formula  space group  functional  result
Fe2Pd3Cu  P4/mmm  SevenNet-l3i5 (machine-learned potential)  isotropic shear modulus μ (Hill approximation) 66.87 GPa; E_VRH 184.0 GPa; elastic stiffness constant C11 375.6 GPa; elastic stiffness constant C12 150.6 GPa; elastic stiffness constant C13 208.5 GPa; elastic stiffness constant C33 333.1 GPa
VNIF3  P-1  rVV10  isotropic shear modulus μ (Hill approximation) 8.88 GPa; E_VRH 23.24 GPa; νH 0.308
KBa2SbO  P4/mmm  PBEsol  isotropic shear modulus μ (Hill approximation) 27.54 GPa; E_VRH 67.50 GPa; elastic stiffness constant C11 80.72 GPa; elastic stiffness constant C12 29.46 GPa; elastic stiffness constant C13 17.55 GPa
orthorhombic Mg2BaSeS2  Immm  PBEsol  isotropic shear modulus μ (Hill approximation) 29.24 GPa; E_VRH 74.38 GPa; νH 0.272; longitudinal sound speed in the polycrystalline material 4.913 km/s; transverse acoustic velocity vT in polycrystalline form 2.749 km/s
hexagonal Hf4AsC2S  P-6m2  MACE-MPA-0 (machine-learned potential)  isotropic shear modulus μ (Hill approximation) 101.4 GPa; E_VRH 254.2 GPa; elastic stiffness constant C11 304.1 GPa; elastic stiffness constant C12 103.9 GPa; elastic stiffness constant C13 114.1 GPa; elastic stiffness constant C33 275.3 GPa
tetragonal MgBeSi2P4  I-4  PET-MAD-S 1.6 (machine-learned potential)  isotropic shear modulus μ (Hill approximation) 47.41 GPa; E_VRH 119.4 GPa; elastic stiffness constant C11 125.8 GPa; elastic stiffness constant C12 56.87 GPa; elastic stiffness constant C13 62.85 GPa; elastic stiffness constant C33 126.5 GPa
cubic AuZr3N  Pm-3m  MACE-MPA-0 (machine-learned potential)  isotropic shear modulus μ (Hill approximation) 58.08 GPa; E_VRH 153.2 GPa; elastic stiffness constant C11 237.7 GPa; elastic stiffness constant C12 93.08 GPa; elastic stiffness constant C44 50.15 GPa; νH 0.319
hexagonal Ni2Gd2GeSi  P-6m2  PET-OMat-S (machine-learned potential)  isotropic shear modulus μ (Hill approximation) 29.89 GPa; E_VRH 80.56 GPa; elastic stiffness constant C11 149.3 GPa; elastic stiffness constant C12 98.84 GPa; elastic stiffness constant C13 66.93 GPa; elastic stiffness constant C33 86.58 GPa